We ran DFT-LDA on C49-TiSi$_{2}$ (under biaxial strain of +2% in the (100) plane) (remark: without LO-TO splitting) and found that its highest phonon wavenumber at q = 0 (without LO–TO splitting) is 454 cm^-1. When Cu2Ga2SeTe3 (C2) is calculated with DFT (PBEsol), the Debye temperature derived from elastic moduli is 243.2 K. When zinc blende BeSe (F$\bar{4}$3m, No. 216) (pressure: 10 GPa) is calculated with DFT (PBEsol), the average volume per atom is 15.2 Å3/atom. We ran PET-OMat-S (machine-learned potential) on LiNa$_{2}$AsSe$_{4}$ (I$\bar{4}$, No. 82) and found that its average volume per atom is 26.5 Å3/atom. We ran WC on Ga$_{3}$Sc$_{2}$La (P4/mmm, No. 123) (under biaxial strain of +1.6% in the (001) plane) and found that its density of states within about 0.2 eV of the Fermi energy is 0.543 states/eV per atom. When AlFeHfMo (P4mm, No. 99) is calculated with HSE06 hybrid DFT, the calculated E$_{gap}$ is 0.00 eV. When FeScO$_{3}$ (R$\bar{3}$c, No. 167) is calculated with vdW-DF-cx (remark: doubtful), the average volume per atom is 9.4 Å3/atom. We ran HSE06 hybrid DFT on Ag3AuSn2 (P-3m1) and found that its average volume per atom is 20.2 Å3/atom. When NiRuW$_{2}$ (Pmm2, No. 25) (-1% strain applied along the [001] axis) is calculated with AM05, the average volume per atom is 13.7 Å3/atom. When In3Al2P4Sb (R3m) is calculated with vdW-DF2, the density of states within about 0.2 eV of the Fermi energy is 0.071 states/eV per atom. When AlZn$_{2}$BaSi (Fmm2, No. 42) is calculated with r2SCAN+SOC, the density of states within about 0.4 eV of the Fermi energy is 0.312 states/eV per atom. We ran PBEsol on HSE06 bands + spin-orbit coupling on Al$_{3}$PSb$_{2}$ (P3m1, No. 156) (pressure: 1.5 GPa) and found that its directionally averaged electron mobility at room temperature is 1306 cm² V⁻¹ s⁻¹, its ab-plane electron mobility μ$_{e}$ at room temperature is 1489 cm² V⁻¹ s⁻¹, its electron mobility parallel to c at room temperature is 938.0 cm² V⁻¹ s⁻¹, its Tr(μ$_{h}$)/3 at room temperature is 767.4 cm² V⁻¹ s⁻¹, its hole mobility perpendicular to the c axis at room temperature is 1064 cm² V⁻¹ s⁻¹ and its hole mobility μ$_{h}$ along [001] at room temperature is 174.2 cm² V⁻¹ s⁻¹. When Fe4Sn3 (I4/mmm) is calculated with r2SCAN meta-GGA, the average volume per atom is 17.7 Å3/atom. We ran DFT (PBEsol) on MnPtNi$_{2}$ (P4/mmm, No. 123) and found that its magnetization M is 1.15 Bohr magnetons per atom. When Ni$_{3}$MgB (Pm$\bar{3}$m, No. 221) is calculated with MACE-MPA-0 (machine-learned potential), the ΔH$_{f}$ is -0.27 eV per atom. We ran AM05 on PtMn$_{2}$Ge (P4/mmm, No. 123) and found that its minimum optical phonon frequency ω$_{min}$ at the Γ point (imaginary modes negative) is 135.5 cm^-1.